r2SCAN+D3(BJ)-ATM run on PtSnHfSe6 in Cm, two-dimensional (2D) nanosheet, 2 layers finished: ionization energy = 5.90 eV
HSE06 run on CsPdTe in C2/m, (010) surface, 9.1 Å film finished: ionization energy = 4.51 eV
TASK run on Cs2PbBr4 in C2/m, (100) surface, 18.7 Å film finished: ionization energy = 5.64 eV
HSE06+D3 run on TiZrHf3Se10 in Cm, two-dimensional (2D) nanosheet, 2 layers finished: ionization energy = 5.93 eV